First-principles data

Lu₂Mo₄O₁₅ (space group P2₁/c) | harmonic phonons in HSE06 (as a correction to r2SCAN's) | rms vibrational amplitude of oxygen along a single axis at 298 K with the HSE06 hybrid functional: 0.122 Å | average O phonon frequency (HSE06): 445 cm-1
Ti3InN (space group Pm-3m), (100) surface | DFT-PBEsol | surface energy γ: 1.8 J m-2
(0001) CoFe₇ surface (space group R3̄m) | DFT (r2SCAN) | surface energy γ: 2.7 J m-2
(112̄0) Cr₂Se₃ surface (space group P3̄1c) | DFT (r2SCAN) | workfunction: 5.6 eV
ordered Ta₀.₂₅Nb₀.₇₅Te₂ (space group P3̄m1), spin-restricted | vdW-DF3-opt2 | atomic volume: 26 Å³/atom
LaNi₂Rh₃ (space group P6/mmm) | DFT (r2SCAN) | lowest principal value of ρe-ph at 300 K from r2SCAN with any correction for spin-orbit interaction: 24.74 μΩ cm
CdCu₂Se₄Si (space group Pmn2₁) | DFT (r2SCAN) | magnetic moment: 0.0 μB/atom
X2-Sc2SiO5 (space group C2/c) | r2SCANh | computed energy band gap: 6.1 eV
NbAs (space group Pnma) | DFT (r2SCAN) | E_form: -0.7 eV/atom
T2-Al₂C₂Mg | r2SCAN with the gap of HSE06, with independent particles | highest principal refractive index n_max (1310 nm): 2.78
Sb₂Sc₃Se (space group Immm) | DFT (r2SCAN) | electron–phonon coupling constant times mean square phonon energy in r2SCAN: 98 meV² | ω_log: 18.2 meV
AgK₂TaTe₄ (space group Fddd) | r2SCAN+rVV10 | shear modulus G: 6 GPa | Young's modulus of elasticity: 15 GPa
In₁₁Sr₃ (space group Immm) | DFT (r2SCAN) | E_form: -0.4 eV/atom
CsIn3O5 (space group Pnma) | DFT (r2SCAN) | shear modulus G: 35 GPa | Young's modulus of elasticity: 92 GPa
AlFe₄Si₃ (space group R3) | DFT (r2SCAN) | E_form: -0.3 eV/atom
BaBeSiO4 (space group Cm) | DFT (r2SCAN) | E_form: -3.2 eV/atom
CaAl2O4 (space group P21) | r2SCAN+rVV10 (remark: without LO-TO splitting) | top zone-centre optical mode: 900 cm-1
(230) MoN₄Zn₃ surface (space group Pmn2₁) | DFT (r2SCAN) | surface energy γ: 1.1 J m-2
Cu2CdGeSe3S (space group Cm) | DFT (r2SCAN) | bulk modulus B0: 67 GPa
alpha-Cu₃O₈V₂ (space group P1̄), temperature: 300 | DFT-PBEsol (remark: without scattering by spins) | lattice thermal conductivity along the most conductive direction at 300 K from the Boltzmann transport equation with PBEsol: 3.24 W/m·K | directionally averaged isotopically pure lattice thermal conductivity κ_lat at 300 K from the Boltzmann transport equation with the PBEsol functional: 2.20 W/m·K | PBEsol lattice thermal conductivity κa at T = 300 K from the Peierls–Boltzmann equation: 2.60 W/m·K | BTE-calculated LTC parallel to the b axis at 300 K using the PBEsol functional: 1.52 W/m·K | κ_lat,c (300 K, BTE, PBEsol): 2.48 W/m·K
Co₅Ni₃ (space group Cmmm) | DFT (r2SCAN) | shear modulus G: 73 GPa | Young's modulus of elasticity: 197 GPa
NaBeSb (space group P63/mmc) | AMSET without the carriers' screening of phonons (r2SCAN's bands fitted to HSE06's, with spin-orbit coupling) | μh (AMSET, 900 K): 26 cm² V⁻¹ s⁻¹ | (S²σ)_max for hole doping (AMSET, T = 900 K): 20.1 μW/(cm K²) | S (AMSET, p = 10¹⁹ cm⁻³, T = 900 K): 384 μV K⁻¹ | dimensionless figure of merit at 900 K, optimized over hole concentration, for an assumed phonon thermal conductivity: 0.78 | μh (AMSET, 900 K, second-best axis): 38 cm² V⁻¹ s⁻¹ | Fröhlich scattering rate for holes in the pristine material at 900 K: 160.0 per ps
Pr4AsSe3 (space group I4/mmm) | r2SCAN+rVV10, from the optical spectrum | intraband plasma frequency: 5.03 eV
AlNiO₈W₂ (space group P1) | r2SCAN+U | atomic volume: 10 Å³/atom